GaAl7N8 in P3m1, at 1.5 GPa / DFT-PBE / harmonic average of the effective mass of holes over crystal directions 0.799 m₀